Calculated properties

We ran DFT-LDA on RhLi₃O₄ in Cmmm and found that its maximum site-projected spin moment is 0.892 μB. When NiWF6 in R-3 is calculated with rev-vdW-DF2, the maximum site-projected spin moment is 1.378 μB.